Simulation summary

We ran r²SCAN on an O atom (bonded to 2 In and 2 Ga at 1.88 to 2.39 Å) in amorphous 2:3:1 indium-gallium-zinc oxide (melt-quench model no. 8, without defects) (remark: such values missed their lab check; a learned potential made the glass) and found that its ¹⁷O quadrupolar coupling constant C_Q is 2.91 MHz and its electric field gradient asymmetry parameter is 0.81.
We ran HSE06 on r2SCAN geometries on an O atom (neighbours Zn at 1.90 Å (which has 4 O), In at 2.07 Å (4 O), In at 2.10 Å (6 O); 3.11 Å from the defect) at an O vacancy holding two H (charge 0; as two H on metals; the missing O was bonded to 3 In and 1 Zn; nearest metals In at 2.0 Å, In at 2.1 Å, In at 2.4 Å, Zn at 2.7 Å and In at 3.3 Å) in amorphous In-Zn oxide (In:Zn = 2:1) (remark: such values missed their lab check; a learned potential made the glass) and found that its ¹⁷O quadrupolar coupling constant C_Q is 4.70 MHz and its electric field gradient asymmetry parameter is 0.65.
We ran r²SCAN on an O atom (bonded to 1 In, 1 Ga and 2 Zn; 3.32 Å from the defect) at interstitial H (charge -1; as H on metal; nearest metals In at 1.8 Å, Ga at 2.5 Å, Zn at 2.7 Å, In at 3.0 Å and Ga at 3.1 Å) in amorphous 3:2:1 indium-gallium-zinc oxide (remark: such values missed their lab check; a learned potential made the glass; usually not the lowest form at this charge) and found that its ¹⁷O quadrupolar coupling constant C_Q is 2.94 MHz and its electric field gradient asymmetry parameter is 0.69.
We ran r²SCAN on an O atom (bonded to 1 In and 2 Ga; to 2 In and 2 Ga without the defect; 3.72 Å from the defect) at an O vacancy with one H 2.6 Å away (charge -1; as H on metal; the missing O was bonded to 2 In and 1 Zn; the metals nearest to the vacant site are In at 1.5 Å, In at 1.9 Å, Zn at 3.3 Å, Zn at 3.4 Å and Zn at 3.5 Å) in amorphous InGaZnO4 of low density (5.53 g/cm³) (remark: such values missed their lab check; a learned potential made the glass; the structure isn't a minimum in HSE06; metals trap two of the electrons, and in HSE06 such forms are almost never as stable as charge +1) and found that its ¹⁷O quadrupolar coupling constant C_Q is 3.30 MHz and its electric field gradient asymmetry parameter is 0.38.
When an O atom (bonded to 3 Ga at 1.85 to 1.93 Å) in amorphous indium gallium oxide with an atomic In:Ga ratio of 1:5 (melt-quench model no. 4, without defects) is calculated with r²SCAN (remark: such values missed their lab check; a learned potential made the glass), the ¹⁷O quadrupolar coupling constant C_Q is 6.88 MHz and the electric field gradient asymmetry parameter is 0.22.
When an O atom (neighbours Ga at 1.90 Å (which has 4 O), Zn at 1.99 Å (5 O), Ga at 2.00 Å (3 O); 2.53 Å from the defect) at an O vacancy (charge 0; the missing O was bonded to 3 Ga; nearest metals Ga at 2.2 Å, Ga at 2.3 Å, Ga at 2.3 Å, Zn at 2.8 Å and Ga at 3.1 Å) in amorphous 1:4:1 indium-gallium-zinc oxide is calculated with r²SCAN (remark: such values missed their lab check; a learned potential made the glass; includes a lasting rearrangement of the glass), the ¹⁷O quadrupolar coupling constant C_Q is -5.96 MHz and the electric field gradient asymmetry parameter is 0.66.
We ran HSE06 on r2SCAN geometries on an O atom (bonded to 3 Ga; 2.79 Å from the defect) at an O vacancy holding two H (charge 0; as two H on metals; the missing O was bonded to 3 Ga; nearest metals Ga at 1.9 Å, Ga at 2.3 Å, Ga at 2.7 Å, Ga at 3.0 Å and Ga at 3.3 Å) in amorphous indium gallium oxide with an atomic In:Ga ratio of 1:2 (remark: such values missed their lab check; a learned potential made the glass; includes a lasting rearrangement of the glass) and found that its ¹⁷O quadrupolar coupling constant C_Q is 5.99 MHz.
When an O atom (bonded to 1 In and 2 Zn; to 1 In and 3 Zn without the defect; 2.04 Å from the defect) at an O vacancy (charge +2; the missing O was bonded to 2 In and 2 Zn; nearest metals Zn at 2.1 Å, In at 2.3 Å, In at 2.3 Å, Zn at 2.4 Å and Zn at 3.5 Å) in amorphous 2:1:3 indium-gallium-zinc oxide is calculated with r²SCAN (remark: such values missed their lab check; a learned potential made the glass), the ¹⁷O quadrupolar coupling constant C_Q is 2.11 MHz and the electric field gradient asymmetry parameter is 0.53.
We ran HSE06 on r2SCAN geometries on an O atom (bonded to 1 In and 3 Zn at 1.97 to 2.13 Å) (the higher in coupling of 2 such) in amorphous In-Zn oxide (In:Zn = 1:5) (defect-free, quenched sample 6) (remark: such values missed their lab check; a learned potential made the glass) and found that its ¹⁷O quadrupolar coupling constant C_Q is 2.41 MHz.
When an O atom (bonded to 1 Ga and 3 Zn; 3.02 Å from the defect) at an O vacancy (charge 0; the missing O was bonded to 1 Ga and 2 Zn; nearest metals Zn at 1.3 Å, Ga at 1.6 Å, Zn at 1.7 Å, Zn at 3.4 Å and Ga at 3.5 Å) in amorphous gallium zinc oxide with an atomic Ga:Zn ratio of 1:2 is calculated with HSE06 on r2SCAN geometries (remark: such values missed their lab check; a learned potential made the glass), the ¹⁷O quadrupolar coupling constant C_Q is 2.96 MHz.
We ran LAK on r2SCAN geometries on an O atom (bonded to 3 Ga; 2.51 Å from the defect) at an O vacancy (charge 0; the missing O was bonded to 3 Ga; nearest metals Ga at 1.4 Å, Ga at 1.5 Å, Ga at 2.8 Å, Ga at 3.2 Å and Ga at 3.3 Å) in amorphous Ga2O3 (remark: such values missed their lab check; a learned potential made the glass) and found that its ¹⁷O quadrupolar coupling constant C_Q is 5.33 MHz.
We ran HSE06 on r2SCAN geometries on an O atom (bonded to 3 In and 1 Zn at 2.00 to 2.42 Å) in amorphous In-Ga-Zn oxide (In:Ga:Zn = 5:1:3) (defect-free, quenched sample 6) (remark: such values missed their lab check; a learned potential made the glass) and found that its ¹⁷O quadrupolar coupling constant C_Q is 2.68 MHz.
We ran r²SCAN on an O atom (bonded to 2 Ga and 1 Zn at 1.82 to 1.94 Å) (the higher in coupling of 2 such) in amorphous Ga-Zn oxide (Ga:Zn = 1:1) (defect-free, quenched sample 7) (remark: such values missed their lab check; a learned potential made the glass) and found that its ¹⁷O quadrupolar coupling constant C_Q is 5.78 MHz and its electric field gradient asymmetry parameter is 0.04.
When an O atom (bonded to 2 In and 1 Ga at 1.87 to 2.10 Å) in amorphous indium gallium oxide with an atomic In:Ga ratio of 2:1 (melt-quench model no. 4, without defects) is calculated with HSE06 on r2SCAN geometries (remark: such values missed their lab check; a learned potential made the glass), the ¹⁷O quadrupolar coupling constant C_Q is 5.51 MHz.
When an O atom (bonded to 1 In and 2 Ga; 3.24 Å from the defect) at an O vacancy holding one H (charge -1; as H on metal; the missing O was bonded to 2 In, 1 Ga and 1 Zn; nearest metals In at 1.7 Å, Ga at 1.8 Å, Zn at 2.3 Å, In at 2.5 Å and Zn at 3.8 Å) in amorphous In-Ga-Zn oxide (In:Ga:Zn = 4:1:1) is calculated with r²SCAN (remark: such values missed their lab check; a learned potential made the glass; metals trap two of the electrons, and in HSE06 such forms are almost never as stable as charge +1), the ¹⁷O quadrupolar coupling constant C_Q is 5.59 MHz and the electric field gradient asymmetry parameter is 0.49.
When an O atom (bonded to 3 In and 1 Zn; 3.31 Å from the defect) at an O vacancy with one H 2.1 Å away (charge -1; as H on metal; the missing O was bonded to 3 In; the metals nearest to the vacant site are In at 1.7 Å, In at 1.8 Å, In at 2.2 Å, In at 3.6 Å and In at 3.9 Å) in amorphous indium zinc oxide with an atomic In:Zn ratio of 5:1 is calculated with LAK on r2SCAN geometries (remark: such values missed their lab check; a learned potential made the glass; the structure isn't a minimum in HSE06; metals trap two of the electrons, and in HSE06 such forms are almost never as stable as charge +1), the ¹⁷O quadrupolar coupling constant C_Q is -2.30 MHz.
When an O atom (bonded to 2 In, 1 Ga and 1 Zn at 1.94 to 2.38 Å) in amorphous 1:2:1 indium-gallium-zinc oxide (melt-quench model no. 7, without defects) is calculated with HSE06 on r2SCAN geometries (remark: such values missed their lab check; a learned potential made the glass), the ¹⁷O quadrupolar coupling constant C_Q is -1.86 MHz.
When an O atom (bonded to 2 In and 1 Ga; 3.03 Å from the defect) at interstitial H (charge -1; as H on metal; nearest metals Ga at 1.7 Å, In at 2.3 Å, Ga at 2.9 Å, Ga at 3.2 Å and In at 3.3 Å) in amorphous indium gallium oxide with an atomic In:Ga ratio of 3:1 is calculated with r²SCAN (remark: such values missed their lab check; a learned potential made the glass; usually not the lowest form at this charge), the ¹⁷O quadrupolar coupling constant C_Q is 3.21 MHz and the electric field gradient asymmetry parameter is 0.61.
We ran r²SCAN on an O atom (bonded to 2 Ga; 2.33 Å from the defect) at an O vacancy with one H 2.5 Å away (charge -1; as H on metal; the missing O was bonded to 3 In; the metals nearest to the vacant site are In at 1.6 Å, In at 1.9 Å, In at 2.2 Å, Ga at 3.2 Å and In at 3.5 Å) in amorphous indium gallium oxide with an atomic In:Ga ratio of 1:1 (remark: such values missed their lab check; a learned potential made the glass; metals trap two of the electrons, and in HSE06 such forms are almost never as stable as charge +1) and found that its ¹⁷O quadrupolar coupling constant C_Q is -6.06 MHz and its electric field gradient asymmetry parameter is 0.77.
We ran HSE06 on r2SCAN geometries on an O atom (bonded to 2 In and 2 Zn at 1.96 to 2.20 Å) in amorphous 2:1:2 indium-gallium-zinc oxide (melt-quench model no. 5, without defects) (remark: such values missed their lab check; a learned potential made the glass) and found that its ¹⁷O quadrupolar coupling constant C_Q is -2.53 MHz.
We ran LAK on r2SCAN geometries on an O atom (bonded to 4 Zn; 2.57 Å from the defect) at an O vacancy holding two H (charge 0; as two H on metals; the missing O was bonded to 4 Zn; nearest metals Zn at 2.0 Å, Zn at 2.1 Å, Zn at 2.4 Å, Zn at 2.8 Å and Zn at 2.9 Å) in amorphous gallium zinc oxide with an atomic Ga:Zn ratio of 1:5 (remark: such values missed their lab check; a learned potential made the glass; includes a lasting rearrangement of the glass) and found that its ¹⁷O quadrupolar coupling constant C_Q is 2.27 MHz.
We ran LAK on r2SCAN geometries on an O atom (bonded to 2 In and 1 Zn; 2.14 Å from the defect) at interstitial H (charge -1; as a hydroxyl; nearest metals Zn at 2.3 Å, Zn at 2.5 Å, In at 2.8 Å, Zn at 3.3 Å and In at 3.3 Å) in amorphous In-Zn oxide (In:Zn = 1:1) (remark: such values missed their lab check; a learned potential made the glass; it may ionize in a larger cell; metals trap two of the electrons, and in HSE06 such forms are almost never as stable as charge +1) and found that its ¹⁷O quadrupolar coupling constant C_Q is 5.26 MHz.
We ran r²SCAN on an O atom (bonded to 1 In and 2 Zn; 2.88 Å from the defect) at an O vacancy with one H 3.4 Å away (charge -1; as H on metal; the missing O was bonded to 1 In, 1 Ga and 2 Zn; the metals nearest to the vacant site are In at 1.4 Å, In at 2.1 Å, In at 2.1 Å, Zn at 3.0 Å and Ga at 3.4 Å) in amorphous 4:2:3 indium-gallium-zinc oxide (remark: such values missed their lab check; a learned potential made the glass; metals trap two of the electrons, and in HSE06 such forms are almost never as stable as charge +1) and found that its ¹⁷O quadrupolar coupling constant C_Q is 4.35 MHz and its electric field gradient asymmetry parameter is 0.24.
When an O atom (bonded to 2 In and 2 Zn; 2.61 Å from the defect) at an O vacancy holding one H (charge +1; as H on metal; the missing O was bonded to 3 In and 1 Zn; nearest metals In at 2.2 Å, In at 2.5 Å, Zn at 2.5 Å, In at 2.5 Å and In at 3.0 Å) in amorphous 1:3:6 indium-gallium-zinc oxide is calculated with r²SCAN (remark: such values missed their lab check; a learned potential made the glass), the ¹⁷O quadrupolar coupling constant C_Q is 2.61 MHz and the electric field gradient asymmetry parameter is 0.84.